With Boltzmann equation in r²SCAN, we obtain for V6Cd3HgAg2Sr4O24 [C2/c] a share of the lattice thermal conductivity that is tunnelling between modes in r2SCAN at 300 K of 63 %, a ratio of the best direction's lattice thermal conductivity to the worst's at 300 K by the Boltzmann equation in r2SCAN of 1.21, a lattice thermal conductivity in its worst direction at 300 K by the Boltzmann equation in r2SCAN of 0.91 W/(m K), a mean width of the phonons, as a share of their frequency, in r2SCAN at 300 K of 5.3 % and a mean lattice thermal conductivity at 300 K by the Boltzmann equation in r2SCAN of 1.02 W/(m K).
With Boltzmann equation in r²SCAN, we obtain for Tl2GaGe2Si2BO12 [I41] a share of the lattice thermal conductivity that is tunnelling between modes in r2SCAN at 300 K of 80 %, a ratio of the best direction's lattice thermal conductivity to the worst's at 300 K by the Boltzmann equation in r2SCAN of 1.16, a lattice thermal conductivity in its worst direction at 300 K by the Boltzmann equation in r2SCAN of 0.76 W/(m K), a mean width of the phonons, as a share of their frequency, in r2SCAN at 300 K of 6.1 % and a mean lattice thermal conductivity at 300 K by the Boltzmann equation in r2SCAN of 0.80 W/(m K).
With Boltzmann equation in r²SCAN, we obtain for Ru2Ba3O10 [Cm] a share of the lattice thermal conductivity that is tunnelling between modes in r2SCAN at 300 K of 38 % and a mean width of the phonons, as a share of their frequency, in r2SCAN at 300 K of 3.6 %.